Simulation summary

According to r2SCAN+rVV10, glassy Ge14S67Se19 (remark: a learned potential made the glass) has a density of 2.73 g/cm³.
At the r2SCAN+rVV10 level, glassy Si0.64N0.36 (2.362 g/cm3) (remark: a learned potential made the glass) shows a pressure of -5.7 GPa.
At the r2SCAN+rVV10 level, glassy Ge35Sb21Se44 (remark: a learned potential made the glass; this method failed its lab check; its conductivities tend to be low) shows a Allen-Feldman thermal conductivity (600 K) of 0.178 W/(m K).
According to r2SCAN+rVV10, glassy GeO2/ZnO/Al2O3-doped SiO2 (10.4 mol% GeO2, 8.3 mol% ZnO and 4.2 mol% Al2O3) (remark: a learned potential made the glass) has a density of 2.482 g/cm³, a Young's modulus of 60.994 GPa, a mean coordination of the cations of 3.995, a mean bond length of 1.674 Å and a formation energy of -2.757 eV/atom.
At the r2SCAN with HSE06's shift level, glassy Si0.83Mg0.1Sr0.07O1.83 (remark: a learned potential made the glass) shows a computed Tauc gap of 6.837 eV and a refractive index at 633 nm of 1.507.
According to r2SCAN+rVV10, glassy Si0.28C0.72 (2.176 g/cm3) (remark: a learned potential made the glass) has a Cahill-Pohl minimum thermal conductivity at 300 K of 1.5 W/(m K), a Cahill-Pohl minimum thermal conductivity at high temperature of 2.1 W/(m K), a longitudinal speed of sound of 9.53 km/s and a transverse speed of sound of 5.60 km/s.
According to r2SCAN+rVV10, glassy Se50Si24Te26 (remark: a learned potential made the glass) has a harmonic heat capacity (500 K) of 0.303 J/(g K) and a harmonic heat capacity (600 K) of 0.306 J/(g K).
According to r2SCAN+rVV10, glassy Si0.65Mg0.35OxNy (N/(N+O) = 0.56) (remark: a learned potential made the glass; this method failed its lab check; its conductivities tend to be low) has a Allen-Feldman thermal conductivity at 300 K of 1.24 W/(m K) and a thermal diffusivity at 300 K of 0.564 mm²/s.